Simulation summary

Task: estimate the PET-OMat-S (machine-learned potential) result for Ca6Ni2PdIn3 (Cmmm, no. 65) (remark: doubtful: it relaxed to a cell whose proportions differ from the given one's by over 8%).
Answer: VRH shear modulus G 19.85 GPa, E_VRH 51.04 GPa, maximum phonon frequency at Γ (simulation cell) 210.3 1/cm, mixing energy relative to Ca2PdIn and Ca2NiIn in the P4/mmm structure 7.687 meV atom⁻¹, polycrystalline Poisson's ratio ν (Hill average) 0.286 and aggregate compressional wave velocity VP 3.820 km s⁻¹

Q: What does MACE-MPA-0 (machine-learned potential) give for B4NP2As (Cm, no. 8)?
A: The VRH shear modulus G is 100.2 GPa, the E_VRH is 252.5 GPa, the polycrystalline Poisson's ratio ν (Hill average) is 0.259, the Vickers hardness (empirical model) is 15.14 GPa, the aggregate compressional wave velocity VP is 9.099 km s⁻¹ and the transverse sound velocity vt of the polycrystalline aggregate is 5.186 km s⁻¹.